{"formula": "(0 1 0)-oriented MgZn2S3 surface", "sg": "Imm2", "case": "11.6 Å film", "xc": "WC", "IP [eV]": 6.42}
{"formula": "CsGaSe2", "sg": "C2/c", "xc": "PET-MAD-S 1.6 (machine-learned potential)", "lowest ω_opt(Γ) (< 0 if imaginary) [cm^-1]": 29.25}
{"formula": "(1 0 0)-oriented SrPdSb surface", "sg": "I41md", "case": "4.5 Å film", "xc": "GGA-PBEsol", "remark": "doubtful", "electronic DOS in a window of about ±0.2 eV centered on the Fermi energy [states/eV per atom]": 0.581}
{"formula": "Hf2TiSe4Te2", "case": "neutral Te vacancy (next to 1 Hf and 2 Ti) in a sheet, 27-atom cell", "xc": "r2SCAN meta-GGA", "remark": "doubtful", "work function φ [eV]": 4.90}
{"formula": "FeAl2B2", "sg": "P4/mbm", "case": "neutral Al vacancy, 40-atom cell", "xc": "GGA-PBEsol", "average outward breathing displacement of the defect's nearest neighbours [angstrom]": 0.000, "largest host-atom relaxation distance [angstrom]": 0.080}
{"formula": "In3Te4", "sg": "R-3m", "case": "Pd substituting for In (site 1 of 2), 1 in 12", "xc": "r2SCAN meta-GGA", "electronic DOS in a window of about ±0.4 eV centered on the Fermi energy [states/eV per atom]": 0.287}
{"formula": "(10-10)-oriented Y4PdAg2Ga surface", "sg": "R-3m", "case": "7.2 Å film", "xc": "optB88-vdW", "computed band gap E_g [eV]": 0.00}
{"formula": "(0 0 1)-oriented cobalt diselenide surface", "sg": "C2/m", "case": "8.0 Å film", "xc": "PBEsol+DMFT", "maximum dynamically screened moment of a d shell in the paramagnetic state [μ_B]": 0.289, "maximum instantaneous local moment of a d shell [μ_B]": 1.445, "QP mass enhancement": 1.395}
{"formula": "LaTlSSe", "sg": "R3m", "xc": "rMS-RPBEl", "hole conductivity effective mass (directional harmonic mean) [mₑ]": 0.412}
{"formula": "Mg9InSn2", "sg": "P4/mmm", "case": "neutral In-on-Sn antisite, 24-atom cell, from the pure elements", "xc": "AM05", "remark": "doubtful: it includes the strain energy of another functional's geometry", "defect formation enthalpy ΔH_f [eV]": 0.28}
{"formula": "NbWMo2Se8", "sg": "Imm2", "case": "neutral W antisite on the Se site (site 2 of 4), 24-atom cell, from the pure elements", "xc": "optB88-vdW", "remark": "doubtful: it includes the strain energy of another functional's geometry", "defect formation enthalpy ΔH_f [eV]": 4.93}
{"formula": "CaSn2S5", "sg": "Pmmn", "case": "2D sheet, 1 layer", "xc": "G0W0+BSE", "binding energy E_bind of the lowest momentum-direct exciton [eV]": 0.794, "excitation energy of the lowest-lying bright excitonic state [eV]": 2.386}
{"formula": "(11-20)-oriented LaYSeS surface", "sg": "R3m", "case": "4.0 Å film", "xc": "r2SCAN meta-GGA", "surface energy [J/m2]": 1.03}
{"formula": "MgCd2S3", "case": "(10-10) surface slab, about 10 Å thick ({211} on the underlying cubic axes)", "xc": "N12-SX", "IP [eV]": 5.54}
{"formula": "InGa3", "sg": "I4/mmm", "xc": "optB88-vdW", "remark": "doubtful: it includes the strain energy of another functional's geometry", "formation energy per atom [eV/atom]": 0.07}
{"formula": "(1 1 0)-oriented Ta2WAl surface", "sg": "P4/mmm", "case": "4.7 Å film", "xc": "r2SCAN meta-GGA", "electronic DOS in a window of about ±0.2 eV centered on the Fermi energy [states/eV per atom]": 0.824}
{"formula": "Mg2HfPd9", "sg": "P4/mmm", "case": "In substituting for Mg, 1 in 4", "xc": "HSE12s", "electronic DOS in a window of about ±0.4 eV centered on the Fermi energy [states/eV per atom]": 0.437}
{"formula": "(1 1 0)-oriented thortveitite-type cobalt(II) pyroarsenate surface", "case": "14.9 Å film", "xc": "GGA-PBEsol", "remark": "doubtful: the cells may differ in a second way, such as a distortion that only some of them made, so their differences needn't come from the stated change", "IP [eV]": 5.37}
{"formula": "(1 1 0)-oriented Mg2IrZn2 surface", "sg": "C2/c", "case": "8.5 Å film", "xc": "GGA-PBEsol", "work function φ [eV]": 3.73}
{"formula": "Sr3In8Sn3", "sg": "C2/m", "case": "neutral Sn vacancy (10-fold site), 28-atom cell", "xc": "r2SCAN meta-GGA", "electronic DOS in a window of about ±0.4 eV centered on the Fermi energy [states/eV per atom]": 0.374}
{"formula": "γ′-trinickel aluminide", "sg": "Pm-3m", "case": "Ni-site Pb, 1 in 24", "xc": "GGA-PBEsol", "remark": "doubtful", "total spin moment m_s of the cell [μ_B]": 1.314}
{"formula": "ordered Rb2Te0.5S0.5Se2", "sg": "Cm", "xc": "SG4", "transverse sound velocity v_t of the polycrystalline aggregate [km/s]": 1.452, "Debye characteristic temperature from elastic data [K]": 148.9}
{"formula": "(0 1 0)-oriented Sr2LuNbO6 double perovskite surface", "case": "11.6 Å film", "xc": "vdW-DF-cx", "E_vac − E_CBM [eV]": 2.35}
{"formula": "Pd2AuZn", "case": "(110) surface slab, about 9 Å thick, with Ag for the outermost Au", "xc": "GGA-PBEsol", "electronic DOS in a window of about ±0.2 eV centered on the Fermi energy [states/eV per atom]": 0.271}
{"formula": "(0 1 0)-oriented scandium sesquitelluride surface", "sg": "Immm", "case": "8.7 Å film", "xc": "HISS", "computed E_g^dir [eV]": 1.755}
{"formula": "ordered In0.75Al0.25P0.25As0.75", "sg": "Pm", "case": "Al-site Sn, 1 in 4", "xc": "GGA-PBEsol", "remark": "doubtful", "substitutional energy [eV]": 1.19}
{"formula": "AgCu5", "sg": "Cmmm", "xc": "WC", "electronic DOS in a window of about ±0.4 eV centered on the Fermi energy [states/eV per atom]": 0.285}
{"formula": "Mg6IrZn", "sg": "I4/mmm", "case": "Cd substituting for Zn, 1 in 9", "xc": "HSE12s", "electronic DOS in a window of about ±0.4 eV centered on the Fermi energy [states/eV per atom]": 0.261}
{"formula": "V4Cr", "sg": "R-3m", "case": "(10-11) surface, 6.9 Å film", "xc": "HSEsol", "computed band gap E_g [eV]": 0.00}
{"formula": "InGa6Sb7", "sg": "P1", "case": "neutral native Sb interstitial, 28-atom cell, from the pure elements", "xc": "r2SCAN meta-GGA", "remark": "doubtful", "defect formation enthalpy ΔH_f [eV]": 3.58}
{"formula": "FePtPd2Ni4", "sg": "Pmmm", "xc": "GGA-PBEsol", "length of lattice vector a [angstrom]": 3.571, "b-axis lattice constant [angstrom]": 3.708, "cell length c [angstrom]": 7.408}
{"formula": "Mn2Rh9Ni", "sg": "P4/mmm", "xc": "N12", "electronic DOS in a window of about ±0.4 eV centered on the Fermi energy [states/eV per atom]": 1.418, "spin polarisation near the Fermi level [%]": 28.03, "largest atomic spin magnetic moment [μ_B]": 2.771}